Relaxed structures from a DFT study of these cases:
- an S vacancy with added F near the interface of h-BN on monolayer MoS2
- an S vacancy near the interface of h-BN on monolayer MoS2

They can include metastable forms and reference structures, such as a clean host or a free molecule. Learned potentials proposed many of the starting structures, and made any amorphous part.

A periodic cell (B126FMo26N126S51, charge -1), relaxed in r2SCAN+rVV10:
330
Lattice="11.4384 0 0 0 19.8119 0 0 0 16.3476" pbc="T T T"
S 0.905 3.836 1.445
S 9.168 4.618 1.441
S 10.068 1.518 1.529
S 3.944 3.026 1.538
S 6.119 5.329 1.512
S 3.062 6.104 1.508
S 11.404 6.873 1.5
S 8.308 7.637 1.504
S 5.236 8.386 1.518
S 2.159 9.149 1.52
S 10.509 9.913 1.521
S 7.428 10.672 1.526
S 4.347 11.435 1.53
S 1.265 12.198 1.532
S 9.624 12.959 1.533
S 6.543 13.723 1.538
S 3.461 14.49 1.546
S 0.382 15.249 1.542
S 8.743 16.01 1.54
S 4.769 0.003 1.574
S 1.669 0.736 1.568
S 7.019 2.237 1.56
S 5.658 16.775 1.552
S 2.58 17.542 1.565
S 10.953 18.317 1.563
S 7.86 19.078 1.565
Mo 10.543 3.361 2.893
Mo 1.294 5.593 3.042
Mo 9.632 6.357 3.038
Mo 11.329 0.278 3.133
Mo 8.364 1.004 3.132
Mo 5.252 1.772 3.12
Mo 2.148 2.552 3.066
Mo 7.459 4.064 3.055
Mo 4.366 4.828 3.073
Mo 6.559 7.112 3.066
Mo 3.48 7.873 3.073
Mo 0.396 8.639 3.066
Mo 8.749 9.397 3.075
Mo 5.67 10.159 3.081
Mo 2.589 10.922 3.082
Mo 10.945 11.684 3.083
Mo 7.865 12.445 3.087
Mo 4.783 13.209 3.093
Mo 1.7 13.971 3.095
Mo 10.061 14.733 3.094
Mo 6.984 15.497 3.099
Mo 3.9 16.26 3.111
Mo 0.823 17.012 3.11
Mo 9.181 17.78 3.101
Mo 6.093 18.54 3.116
Mo 3.003 19.309 3.133
F 9.947 1.077 4.586
S 3.909 3.058 4.634
S 0.771 3.782 4.578
S 9.252 4.507 4.569
S 6.136 5.328 4.616
S 3.035 6.089 4.625
S 11.395 6.846 4.601
S 8.32 7.603 4.622
S 5.239 8.372 4.629
S 2.152 9.136 4.629
S 10.511 9.896 4.63
S 7.43 10.658 4.636
S 4.346 11.422 4.64
S 1.263 12.184 4.641
S 9.625 12.948 4.642
S 6.546 13.711 4.647
S 4.779 0.008 4.677
S 1.66 0.813 4.665
S 7.05 2.308 4.657
S 3.458 14.473 4.654
S 0.378 15.23 4.656
S 8.745 16.002 4.654
S 5.663 16.759 4.665
S 2.575 17.525 4.675
S 10.937 18.284 4.658
S 7.862 19.044 4.66
B 5.73 4.315 7.949
N 4.639 5.258 7.939
B 7.364 6.2 7.95
B 4.912 6.673 7.925
N 6.274 7.145 7.925
N 3.822 7.617 7.93
B 6.546 8.56 7.94
B 4.095 9.032 7.949
N 7.908 9.033 7.949
B 1.644 9.503 7.949
B 10.631 9.975 7.943
N 0.555 10.447 7.947
B 10.631 16.58 7.945
N 0.555 17.051 7.948
N 9.541 17.523 7.948
B 4.912 0.07 7.965
N 8.726 0.07 7.969
B 2.46 0.543 7.982
N 6.274 0.541 7.961
B 0.01 1.014 7.985
N 3.823 1.014 7.974
N 1.372 1.486 8.011
B 8.999 1.485 7.976
B 6.548 1.957 7.965
N 10.36 1.957 7.99
B 4.095 2.429 7.97
N 7.909 2.428 7.991
B 1.643 2.901 8.013
N 5.457 2.9 7.96
N 3.005 3.372 7.995
B 10.632 3.371 8.015
N 0.554 3.843 8.036
B 8.182 3.842 7.99
N 9.543 4.314 8.023
B 3.277 4.786 7.969
N 7.092 4.786 7.964
B 0.826 5.257 8.01
N 2.188 5.73 7.985
B 9.815 5.728 8.001
N 11.176 6.201 8.007
N 8.725 6.672 7.973
B 2.46 7.144 7.952
B 0.009 7.615 7.966
N 1.371 8.088 7.954
B 8.997 8.087 7.952
N 10.359 8.56 7.952
N 5.457 9.505 7.962
N 3.007 9.976 7.967
B 8.18 10.448 7.968
B 5.729 10.919 8.008
N 9.541 10.919 7.956
B 3.279 11.391 8.005
N 7.091 11.392 8.014
B 0.828 11.862 7.965
N 4.64 11.863 8.045
N 2.19 12.334 8.005
B 9.814 12.334 7.967
B 7.362 12.806 8.031
N 11.176 12.806 7.96
N 8.724 13.278 8.002
B 2.462 13.749 8.02
B 0.01 14.221 7.963
N 1.373 14.692 7.987
B 8.996 14.693 7.987
B 6.545 15.164 8.047
N 10.358 15.164 7.956
B 4.095 15.635 8.043
N 7.906 15.636 8.01
B 1.645 16.107 7.978
N 5.456 16.107 8.049
N 3.006 16.578 8.008
B 8.18 17.051 7.976
B 5.729 17.522 8.003
B 3.278 17.994 7.984
N 7.09 17.994 7.981
B 0.827 18.468 7.959
N 4.64 18.465 7.985
N 2.189 18.938 7.971
B 9.815 18.94 7.955
B 7.364 19.41 7.965
N 11.177 19.41 7.968
B 4.912 13.277 8.066
N 6.273 13.749 8.072
N 3.823 14.22 8.065
N 8.999 1.484 11.25
B 10.361 1.956 11.247
B 7.91 2.428 11.248
N 1.646 2.899 11.248
B 3.007 3.371 11.25
N 10.633 3.371 11.24
B 0.556 3.843 11.242
N 8.182 3.843 11.243
N 5.731 4.314 11.248
B 9.544 4.314 11.239
N 3.28 4.786 11.246
B 7.093 4.786 11.244
N 0.829 5.258 11.24
B 4.641 5.258 11.246
B 2.19 5.729 11.242
N 9.816 5.73 11.237
N 7.365 6.201 11.242
B 11.178 6.201 11.238
N 4.914 6.673 11.244
B 8.727 6.673 11.24
N 2.463 7.145 11.242
B 6.276 7.144 11.243
N 0.012 7.617 11.24
B 3.824 7.616 11.244
B 1.373 8.088 11.242
N 8.999 8.088 11.241
N 6.548 8.56 11.244
B 10.361 8.56 11.242
N 4.097 9.032 11.246
B 7.91 9.031 11.244
N 1.646 9.504 11.245
B 5.459 9.503 11.247
B 3.007 9.975 11.248
N 10.633 9.975 11.246
B 0.556 10.447 11.248
N 8.182 10.447 11.248
B 9.544 10.918 11.249
N 4.914 0.069 11.266
B 8.727 0.07 11.257
N 2.463 0.541 11.262
B 6.276 0.541 11.261
N 0.012 1.012 11.253
B 3.824 1.013 11.262
B 1.373 1.484 11.254
N 6.548 1.956 11.255
N 4.097 2.428 11.256
B 5.458 2.899 11.253
N 5.731 10.918 11.251
N 3.28 11.39 11.252
B 7.093 11.39 11.252
N 0.829 11.862 11.253
B 4.642 11.862 11.254
B 2.19 12.334 11.256
N 9.816 12.334 11.254
N 7.365 12.805 11.256
B 11.178 12.805 11.256
N 4.914 13.277 11.26
B 8.727 13.277 11.257
N 2.463 13.749 11.262
B 6.276 13.749 11.261
N 0.012 14.221 11.261
B 3.825 14.221 11.264
B 1.373 14.692 11.264
N 8.999 14.692 11.262
N 6.548 15.164 11.265
B 10.361 15.164 11.263
N 4.097 15.636 11.268
B 7.91 15.636 11.264
N 1.646 16.108 11.268
B 5.459 16.108 11.268
B 3.008 16.579 11.269
N 10.633 16.579 11.265
B 0.556 17.051 11.266
N 8.182 17.051 11.266
N 5.731 17.523 11.27
B 9.544 17.523 11.264
N 3.28 17.994 11.27
B 7.093 17.995 11.266
N 0.829 18.466 11.265
B 4.642 18.466 11.269
B 2.191 18.938 11.266
N 9.816 18.938 11.261
N 7.365 19.41 11.263
B 11.178 19.41 11.259
B 10.634 3.371 14.436
N 0.556 3.843 14.427
N 9.544 4.314 14.433
N 8.728 0.07 14.545
B 0.012 1.014 14.507
N 1.374 1.486 14.503
B 9.001 1.485 14.507
N 10.362 1.957 14.463
B 4.097 2.429 14.55
N 7.911 2.428 14.507
B 1.645 2.901 14.48
N 3.007 3.372 14.511
B 8.184 3.843 14.486
B 5.732 4.315 14.547
B 3.279 4.786 14.524
N 7.094 4.785 14.519
B 0.828 5.257 14.46
N 2.189 5.729 14.499
B 9.816 5.728 14.464
B 7.366 6.2 14.531
N 11.177 6.2 14.461
N 8.727 6.672 14.502
B 2.462 7.144 14.533
B 0.011 7.614 14.512
N 1.373 8.088 14.53
B 8.999 8.087 14.529
B 6.548 8.56 14.547
N 10.361 8.559 14.532
B 4.097 9.032 14.542
N 7.91 9.032 14.538
B 1.646 9.503 14.542
N 5.459 9.505 14.529
N 3.008 9.976 14.527
B 10.633 9.974 14.55
N 0.557 10.447 14.55
B 8.181 10.447 14.527
B 5.731 10.919 14.493
N 9.543 10.919 14.541
B 3.281 11.39 14.5
N 7.093 11.392 14.489
B 0.83 11.862 14.543
N 4.642 11.863 14.464
N 2.192 12.334 14.509
B 9.815 12.334 14.542
B 7.364 12.806 14.483
B 4.914 13.277 14.457
N 8.726 13.278 14.514
B 2.464 13.749 14.508
N 6.275 13.749 14.452
N 3.825 14.22 14.469
N 1.374 14.692 14.547
B 8.998 14.693 14.54
B 6.547 15.164 14.489
B 4.097 15.635 14.502
N 7.908 15.636 14.524
N 5.458 16.107 14.498
N 3.008 16.578 14.543
B 5.731 17.522 14.546
B 4.914 0.07 14.576
B 2.462 0.543 14.552
N 6.276 0.541 14.571
N 3.824 1.014 14.563
B 6.55 1.957 14.551
N 5.459 2.9 14.554
N 4.641 5.258 14.553
B 4.914 6.673 14.563
N 6.276 7.145 14.56
N 3.824 7.617 14.557
N 11.178 12.805 14.554
B 0.012 14.22 14.563
N 10.36 15.164 14.575
B 1.647 16.107 14.565
B 10.633 16.58 14.589
N 0.557 17.051 14.592
B 8.181 17.051 14.56
N 9.543 17.523 14.584
B 3.28 17.994 14.566
N 7.092 17.994 14.561
B 0.829 18.468 14.577
N 4.641 18.465 14.566
N 2.191 18.939 14.571
B 9.817 18.939 14.565
B 7.366 19.41 14.566
N 11.178 19.411 14.552

A periodic cell (B126FMo26N126S51, charge -1), relaxed in r2SCAN+rVV10:
330
Lattice="11.4384 0 0 0 19.8119 0 0 0 16.3476" pbc="T T T"
S 1.641 0.651 1.438
S 10.818 18.123 1.441
S 9.927 1.416 1.513
S 6.867 2.165 1.535
S 3.77 2.949 1.515
S 0.63 3.699 1.55
S 9.061 4.452 1.549
S 5.956 5.23 1.533
S 8.153 7.512 1.545
S 5.068 8.268 1.549
S 7.276 10.553 1.547
S 4.198 11.317 1.549
S 1.124 12.075 1.546
S 9.484 12.835 1.538
S 6.407 13.608 1.542
S 3.333 14.368 1.537
S 0.254 15.111 1.516
S 8.611 15.895 1.521
S 5.552 16.68 1.539
S 2.471 17.409 1.508
S 7.742 18.998 1.544
S 4.684 19.705 1.518
S 2.855 5.978 1.554
S 11.236 6.743 1.557
S 1.995 9.029 1.554
S 10.359 9.79 1.552
Mo 11.304 0.112 2.888
Mo 1.999 2.411 3.049
Mo 0.694 16.904 3.045
Mo 2.908 19.201 3.046
Mo 8.206 0.955 3.112
Mo 5.082 1.674 3.075
Mo 10.323 3.142 3.115
Mo 7.277 3.958 3.085
Mo 4.197 4.712 3.09
Mo 1.095 5.46 3.117
Mo 9.47 6.248 3.104
Mo 6.393 7.001 3.099
Mo 3.31 7.756 3.106
Mo 0.237 8.521 3.111
Mo 8.594 9.286 3.103
Mo 5.515 10.047 3.104
Mo 2.44 10.81 3.105
Mo 10.801 11.572 3.1
Mo 7.723 12.336 3.098
Mo 4.646 13.101 3.098
Mo 1.568 13.863 3.09
Mo 9.932 14.626 3.079
Mo 6.86 15.394 3.089
Mo 3.782 16.156 3.08
Mo 9.075 17.689 3.053
Mo 5.992 18.463 3.098
S 1.493 0.644 4.573
F 9.579 1.727 4.568
S 6.83 2.184 4.635
S 3.741 2.924 4.623
S 0.662 3.626 4.65
S 9.029 4.458 4.645
S 5.955 5.216 4.648
S 9.487 12.856 4.646
S 6.411 13.618 4.65
S 3.327 14.385 4.644
S 0.247 15.155 4.633
S 8.63 15.923 4.625
S 5.542 16.676 4.641
S 2.444 17.434 4.609
S 10.823 18.272 4.569
S 7.791 18.971 4.641
S 4.64 19.717 4.637
S 2.872 5.966 4.655
S 11.227 6.741 4.669
S 8.146 7.512 4.66
S 5.073 8.266 4.657
S 1.998 9.032 4.663
S 10.355 9.798 4.659
S 7.277 10.559 4.656
S 4.2 11.323 4.657
S 1.121 12.09 4.653
B 4.959 0.108 7.934
N 8.773 0.108 7.919
B 2.508 0.581 7.936
N 6.322 0.579 7.926
B 0.058 1.052 7.935
N 3.87 1.052 7.942
B 9.046 1.523 7.931
B 6.595 1.995 7.934
N 5.504 2.938 7.948
B 1.692 16.146 7.944
B 10.678 16.618 7.921
N 0.602 17.088 7.909
N 9.588 17.561 7.922
B 3.325 18.032 7.945
B 0.874 18.505 7.906
N 2.237 18.976 7.92
B 9.862 18.977 7.908
B 7.412 19.448 7.929
N 11.224 19.449 7.91
N 1.419 1.524 7.964
N 10.407 1.996 7.953
B 4.142 2.467 7.958
N 7.956 2.467 7.953
B 1.69 2.938 8.005
N 3.052 3.41 8.002
B 10.679 3.408 8.009
N 0.602 3.881 8.05
B 8.229 3.88 7.98
B 5.776 4.353 7.958
N 9.59 4.352 8.027
B 3.324 4.824 8.004
N 7.139 4.824 7.969
N 4.686 5.297 7.973
N 2.235 5.768 8.039
B 9.862 5.766 8.033
B 7.411 6.239 7.971
B 4.958 6.711 7.962
N 8.773 6.71 8.002
B 2.507 7.182 8.007
N 6.321 7.183 7.951
B 0.056 7.653 8.023
N 3.869 7.655 7.973
N 1.418 8.126 8.01
B 9.044 8.125 7.988
B 6.593 8.598 7.962
N 10.406 8.597 7.999
B 4.142 9.07 7.973
N 7.955 9.07 7.973
B 1.691 9.541 7.983
N 5.504 9.543 7.974
N 3.053 10.014 7.983
B 10.678 10.013 7.978
N 0.602 10.485 7.972
B 8.227 10.486 7.99
B 5.776 10.958 8.012
N 9.588 10.957 7.983
B 3.326 11.429 8.003
N 7.138 11.43 8.024
B 0.874 11.901 7.971
N 4.688 11.901 8.038
N 2.237 12.372 7.995
B 9.86 12.373 7.985
B 7.41 12.845 8.043
N 11.223 12.844 7.967
N 8.771 13.316 8.019
B 2.509 13.788 8
B 0.057 14.259 7.956
N 3.871 14.259 8.046
N 1.42 14.73 7.964
B 9.043 14.732 7.995
B 6.593 15.203 8.049
N 10.405 15.202 7.953
B 4.143 15.674 8.021
N 7.954 15.674 8.016
N 5.504 16.145 8.04
N 3.054 16.616 7.972
B 8.227 17.089 7.964
B 5.776 17.56 7.985
N 7.138 18.032 7.964
N 4.687 18.504 7.957
B 0.873 5.295 8.055
N 11.223 6.239 8.06
B 4.96 13.316 8.058
N 6.321 13.788 8.076
N 4.959 0.104 11.232
B 8.771 0.104 11.225
N 2.508 0.576 11.226
B 6.32 0.576 11.232
N 0.057 1.048 11.222
B 3.869 1.047 11.232
B 1.418 1.519 11.227
N 9.044 1.519 11.227
N 6.593 1.991 11.236
B 10.406 1.991 11.228
N 4.142 2.463 11.239
B 7.955 2.462 11.235
N 1.691 2.934 11.237
B 5.503 2.934 11.242
B 3.052 3.406 11.243
N 10.678 3.406 11.238
B 0.601 3.878 11.243
N 8.227 3.878 11.245
B 9.589 4.349 11.247
B 1.418 14.728 11.249
B 10.406 15.199 11.245
N 4.142 15.671 11.247
B 7.955 15.671 11.246
N 1.69 16.142 11.239
B 5.504 16.143 11.245
B 3.052 16.614 11.239
N 10.678 16.614 11.234
B 0.601 17.086 11.232
N 8.227 17.086 11.236
N 5.776 17.558 11.238
B 9.589 17.558 11.231
N 3.325 18.029 11.232
B 7.138 18.03 11.234
N 0.874 18.501 11.224
B 4.686 18.501 11.233
B 2.235 18.973 11.226
N 9.861 18.973 11.223
N 7.41 19.445 11.229
B 11.223 19.445 11.222
N 5.776 4.349 11.252
N 3.325 4.821 11.255
B 7.138 4.821 11.254
N 0.874 5.293 11.256
B 4.686 5.293 11.259
B 2.235 5.765 11.26
N 9.861 5.765 11.259
N 7.41 6.237 11.264
B 11.223 6.236 11.262
N 4.959 6.708 11.268
B 8.772 6.708 11.266
N 2.508 7.18 11.27
B 6.321 7.18 11.27
N 0.057 7.652 11.271
B 3.869 7.652 11.271
B 1.418 8.123 11.272
N 9.044 8.123 11.273
N 6.593 8.595 11.274
B 10.406 8.595 11.273
N 4.142 9.067 11.275
B 7.955 9.067 11.274
N 1.691 9.539 11.275
B 5.504 9.539 11.275
B 3.053 10.01 11.274
N 10.678 10.01 11.274
B 0.601 10.482 11.273
N 8.227 10.482 11.274
N 5.776 10.954 11.273
B 9.589 10.954 11.271
N 3.325 11.425 11.271
B 7.138 11.425 11.271
N 0.874 11.897 11.268
B 4.686 11.897 11.269
B 2.235 12.369 11.266
N 9.861 12.369 11.265
N 7.41 12.84 11.265
B 11.223 12.841 11.262
N 4.959 13.312 11.263
B 8.772 13.312 11.26
N 2.507 13.784 11.257
B 6.321 13.784 11.259
N 0.057 14.256 11.252
B 3.869 14.256 11.256
N 9.044 14.727 11.251
N 6.593 15.199 11.251
N 0.601 3.874 14.434
N 6.32 13.779 14.45
B 4.958 0.1 14.534
N 8.772 0.1 14.522
B 2.507 0.572 14.51
N 6.321 0.571 14.539
B 0.057 1.044 14.483
N 3.869 1.044 14.523
N 1.418 1.516 14.469
B 9.045 1.515 14.503
B 6.594 1.986 14.539
N 10.407 1.987 14.462
B 4.141 2.459 14.523
N 7.956 2.458 14.512
B 1.69 2.931 14.46
N 5.503 2.93 14.542
N 3.052 3.403 14.486
B 10.679 3.402 14.451
B 8.228 3.873 14.51
N 9.589 4.345 14.467
B 3.324 4.816 14.511
N 7.138 4.816 14.545
B 0.873 5.288 14.464
N 2.234 5.76 14.491
B 9.861 5.759 14.493
N 11.222 6.231 14.477
N 8.772 6.702 14.538
B 2.506 7.174 14.539
B 0.056 7.645 14.527
N 1.417 8.118 14.543
B 5.776 10.95 14.537
B 3.326 11.421 14.542
N 7.138 11.422 14.523
N 4.687 11.893 14.506
N 2.236 12.364 14.54
B 9.86 12.366 14.549
B 7.409 12.837 14.491
B 4.959 13.308 14.472
N 8.771 13.309 14.505
B 2.509 13.78 14.515
B 0.057 14.252 14.547
N 3.87 14.25 14.469
N 1.419 14.722 14.531
B 9.043 14.724 14.505
B 6.592 15.195 14.457
N 10.405 15.195 14.534
B 4.142 15.666 14.474
N 7.953 15.666 14.474
B 1.691 16.138 14.528
N 5.503 16.137 14.457
N 3.053 16.608 14.5
B 10.678 16.61 14.538
N 0.602 17.081 14.542
B 8.226 17.081 14.504
B 5.775 17.552 14.496
N 9.588 17.553 14.524
B 3.325 18.024 14.516
N 7.137 18.024 14.508
B 0.874 18.497 14.532
N 4.686 18.496 14.514
N 2.236 18.968 14.522
B 9.861 18.969 14.526
B 7.41 19.44 14.53
N 11.223 19.441 14.518
B 5.776 4.345 14.552
N 4.685 5.288 14.552
B 7.411 6.231 14.563
B 4.958 6.703 14.579
N 6.321 7.175 14.593
N 3.868 7.647 14.576
B 9.044 8.117 14.561
B 6.593 8.59 14.589
N 10.405 8.589 14.554
B 4.141 9.062 14.58
N 7.955 9.062 14.579
B 1.69 9.533 14.57
N 5.504 9.535 14.579
N 3.053 10.006 14.57
B 10.677 10.005 14.573
N 0.601 10.477 14.577
B 8.226 10.478 14.56
N 9.588 10.95 14.564
B 0.874 11.893 14.567
N 11.223 12.837 14.56

A periodic cell (B126FMo26N126S51, charge -1), relaxed in r2SCAN+rVV10:
330
Lattice="11.4384 0 0 0 19.8119 0 0 0 16.3476" pbc="T T T"
S 6.719 2.075 1.422
S 7.627 18.756 1.432
S 1.465 0.507 1.522
S 9.855 1.279 1.501
S 3.673 2.815 1.49
S 0.581 3.567 1.534
S 9.016 4.304 1.542
S 5.895 5.103 1.511
S 2.809 5.863 1.525
S 5.014 8.14 1.543
S 6.325 13.456 1.543
S 3.238 14.228 1.548
S 8.535 15.75 1.524
S 5.434 16.497 1.514
S 2.357 17.277 1.533
S 10.753 18.088 1.541
S 4.556 19.562 1.49
S 11.165 6.613 1.551
S 8.106 7.358 1.555
S 1.926 8.904 1.553
S 10.288 9.658 1.558
S 7.212 10.411 1.554
S 4.125 11.181 1.553
S 1.044 11.951 1.558
S 9.41 12.704 1.552
S 0.168 15.014 1.554
Mo 8.032 0.767 2.876
Mo 5.006 1.543 3.025
Mo 7.21 3.796 3.039
Mo 8.962 17.559 3.05
Mo 5.891 18.293 3.033
Mo 11.159 0.067 3.102
Mo 1.935 2.297 3.062
Mo 10.302 2.993 3.104
Mo 4.133 4.579 3.062
Mo 1.061 5.348 3.091
Mo 9.424 6.077 3.113
Mo 6.332 6.859 3.092
Mo 3.255 7.628 3.096
Mo 0.17 8.386 3.111
Mo 8.531 9.14 3.11
Mo 5.449 9.91 3.106
Mo 2.367 10.678 3.109
Mo 10.725 11.438 3.112
Mo 7.648 12.196 3.105
Mo 4.565 12.962 3.104
Mo 1.483 13.735 3.108
Mo 9.844 14.494 3.099
Mo 6.767 15.251 3.08
Mo 3.685 16.015 3.09
Mo 0.607 16.803 3.105
Mo 2.817 19.061 3.067
S 1.511 0.524 4.622
F 10.301 1.394 4.556
S 6.836 1.996 4.557
S 3.709 2.794 4.611
S 0.624 3.554 4.629
S 8.955 4.249 4.641
S 5.902 5.056 4.615
S 2.83 5.838 4.64
S 8.526 15.794 4.627
S 5.462 16.545 4.628
S 2.376 17.304 4.646
S 10.691 18.101 4.638
S 7.686 18.897 4.559
S 4.595 19.581 4.593
S 11.179 6.597 4.663
S 8.09 7.349 4.657
S 5.014 8.125 4.654
S 1.936 8.894 4.66
S 10.288 9.656 4.666
S 7.209 10.414 4.662
S 4.129 11.184 4.662
S 1.046 11.954 4.664
S 9.405 12.716 4.66
S 6.329 13.481 4.651
S 3.247 14.244 4.656
S 0.161 15.02 4.655
B 4.979 0.146 7.922
N 8.792 0.146 7.894
B 2.528 0.619 7.925
N 6.341 0.617 7.907
B 0.076 1.091 7.917
N 3.889 1.09 7.924
N 1.439 1.563 7.945
B 9.065 1.562 7.901
B 6.614 2.033 7.902
N 10.426 2.034 7.93
B 4.161 2.506 7.934
N 7.975 2.505 7.916
N 5.523 2.977 7.92
B 5.796 4.392 7.938
N 6.34 7.222 7.948
B 10.697 16.657 7.943
N 0.621 17.127 7.925
N 9.607 17.599 7.939
B 0.894 18.544 7.911
N 2.256 19.014 7.92
B 9.881 19.015 7.903
B 7.43 19.486 7.914
N 11.243 19.487 7.901
B 1.71 2.977 7.986
N 3.072 3.449 7.982
B 10.698 3.447 7.989
N 0.621 3.92 8.032
B 8.248 3.919 7.954
N 9.609 4.391 8.008
B 3.344 4.863 7.994
N 7.158 4.863 7.953
N 4.705 5.335 7.963
N 2.254 5.807 8.04
B 9.881 5.805 8.03
B 7.43 6.277 7.965
B 4.978 6.75 7.959
N 8.792 6.749 8.005
B 2.526 7.221 8.015
B 0.076 7.691 8.038
N 3.888 7.693 7.978
N 1.437 8.164 8.027
B 9.064 8.164 7.995
B 6.613 8.637 7.955
N 10.425 8.636 8.014
B 4.161 9.108 7.969
N 7.975 9.108 7.969
B 1.71 9.579 7.993
N 5.523 9.581 7.96
N 3.072 10.052 7.981
B 10.697 10.051 7.989
N 0.621 10.523 7.983
B 8.246 10.524 7.984
B 5.796 10.997 7.994
N 9.608 10.996 7.985
B 3.345 11.468 7.994
N 7.157 11.469 8.008
B 0.893 11.939 7.976
N 4.707 11.94 8.02
N 2.256 12.411 7.992
B 9.88 12.412 7.99
B 7.429 12.884 8.037
N 11.242 12.883 7.976
B 4.98 13.355 8.049
N 8.791 13.355 8.025
B 2.529 13.826 8.003
B 0.076 14.298 7.971
N 3.89 14.298 8.046
N 1.439 14.769 7.978
B 9.063 14.771 8.012
N 10.424 15.241 7.976
B 4.163 15.713 8.031
N 7.974 15.713 8.035
B 1.711 16.184 7.96
N 3.073 16.655 7.988
B 8.246 17.128 7.979
B 5.796 17.599 7.992
B 3.345 18.071 7.953
N 7.157 18.071 7.967
N 4.707 18.542 7.96
B 0.893 5.334 8.052
N 11.242 6.277 8.067
N 6.341 13.827 8.072
B 6.613 15.242 8.057
N 5.523 16.184 8.05
N 4.981 0.145 11.218
B 8.793 0.145 11.215
N 2.53 0.617 11.221
B 6.343 0.617 11.214
N 0.079 1.088 11.218
B 3.891 1.088 11.219
B 1.44 1.56 11.221
N 9.066 1.56 11.214
N 6.615 2.032 11.215
B 10.427 2.032 11.219
N 4.164 2.503 11.222
B 7.976 2.503 11.218
N 1.713 2.975 11.227
B 5.525 2.975 11.223
B 3.074 3.447 11.229
N 10.7 3.447 11.227
B 0.623 3.918 11.233
N 8.248 3.919 11.229
N 5.798 4.39 11.233
B 9.61 4.39 11.235
N 3.347 4.862 11.24
B 7.159 4.862 11.238
N 0.896 5.334 11.246
B 4.708 5.333 11.243
B 2.257 5.805 11.25
N 9.883 5.806 11.25
B 7.977 15.712 11.248
N 1.712 16.183 11.249
B 5.526 16.184 11.244
B 3.074 16.655 11.244
N 10.7 16.655 11.243
B 0.623 17.127 11.24
N 8.249 17.127 11.234
N 5.798 17.599 11.23
B 9.61 17.599 11.232
N 3.347 18.07 11.232
B 7.16 18.07 11.226
N 0.895 18.542 11.229
B 4.709 18.542 11.226
B 2.257 19.014 11.226
N 9.883 19.014 11.221
N 7.432 19.485 11.215
B 11.245 19.485 11.222
N 7.432 6.277 11.253
B 11.245 6.277 11.254
N 4.981 6.749 11.256
B 8.793 6.749 11.257
N 2.53 7.221 11.262
B 6.342 7.22 11.26
N 0.079 7.693 11.267
B 3.891 7.692 11.264
B 1.44 8.164 11.269
N 9.066 8.164 11.269
N 6.615 8.636 11.271
B 10.428 8.636 11.272
N 4.164 9.108 11.273
B 7.977 9.107 11.273
N 1.713 9.58 11.276
B 5.526 9.579 11.274
B 3.074 10.051 11.276
N 10.7 10.051 11.278
B 0.623 10.523 11.277
N 8.249 10.523 11.277
N 5.798 10.994 11.276
B 9.611 10.995 11.277
N 3.347 11.466 11.277
B 7.16 11.466 11.275
N 0.896 11.938 11.277
B 4.708 11.938 11.274
B 2.257 12.41 11.274
N 9.883 12.409 11.274
N 7.432 12.881 11.271
B 11.245 12.882 11.272
N 4.981 13.353 11.268
B 8.794 13.353 11.268
N 2.529 13.825 11.268
B 6.343 13.825 11.264
N 0.079 14.296 11.264
B 3.891 14.297 11.263
B 1.44 14.768 11.261
N 9.066 14.768 11.258
N 6.615 15.24 11.252
B 10.428 15.24 11.255
N 4.164 15.712 11.251
N 0.625 3.919 14.432
B 0.897 5.333 14.446
B 6.616 15.24 14.447
N 5.527 16.182 14.434
B 4.982 0.144 14.506
N 8.795 0.144 14.512
B 2.531 0.617 14.519
N 6.344 0.616 14.505
B 0.08 1.089 14.506
N 3.893 1.088 14.511
N 1.442 1.561 14.493
B 9.069 1.56 14.501
B 6.616 2.031 14.515
N 10.43 2.032 14.474
B 4.165 2.504 14.502
N 7.979 2.503 14.501
B 1.714 2.976 14.464
N 5.526 2.975 14.51
N 3.075 3.448 14.47
B 10.702 3.446 14.453
B 8.252 3.918 14.498
B 5.799 4.389 14.524
N 9.613 4.39 14.459
B 3.347 4.862 14.485
N 7.162 4.861 14.524
N 4.709 5.333 14.521
N 2.258 5.805 14.463
B 9.885 5.804 14.477
B 7.434 6.275 14.546
N 11.246 6.276 14.456
N 8.796 6.747 14.522
B 2.53 7.219 14.513
B 0.079 7.69 14.505
N 1.441 8.163 14.52
N 10.429 8.634 14.54
N 7.161 11.467 14.549
N 4.711 11.938 14.535
B 7.433 12.882 14.51
B 4.983 13.353 14.493
N 8.794 13.354 14.519
B 2.533 13.825 14.539
N 6.344 13.824 14.462
N 3.894 14.296 14.488
B 9.066 14.769 14.509
N 10.428 15.24 14.542
B 4.166 15.711 14.474
N 7.977 15.711 14.46
B 1.715 16.183 14.545
N 3.077 16.653 14.507
B 10.701 16.655 14.549
B 8.249 17.126 14.48
B 5.799 17.597 14.456
N 9.611 17.598 14.525
B 3.349 18.069 14.513
N 7.16 18.069 14.456
N 4.71 18.54 14.483
N 2.26 19.013 14.539
B 9.884 19.014 14.531
B 7.433 19.484 14.496
N 11.246 19.486 14.541
B 4.981 6.747 14.556
N 6.344 7.219 14.579
N 3.891 7.691 14.556
B 9.068 8.162 14.552
B 6.616 8.634 14.591
B 4.165 9.106 14.579
N 7.978 9.106 14.584
B 1.714 9.577 14.563
N 5.527 9.579 14.591
B 10.701 10.049 14.571
N 3.075 10.05 14.575
N 0.624 10.521 14.578
B 8.25 10.523 14.574
B 5.8 10.995 14.561
N 9.612 10.994 14.575
B 3.349 11.466 14.563
B 0.897 11.938 14.581
N 2.26 12.409 14.564
B 9.883 12.41 14.563
N 11.246 12.881 14.576
B 0.08 14.297 14.564
N 1.443 14.768 14.553
N 0.625 17.126 14.562
B 0.897 18.542 14.553
